First-principles data

[PBEsol+DMFT] CoSO4 (cobalt sulfate) (No. 62), F incorporated on the O sublattice (3-fold site), 1 in 32 (remark: not the ground state): largest lasting magnetic moment of any d shell in the paramagnetic regime = 2.884 μB, largest equal-time local magnetic moment of any d shell = 2.905 μB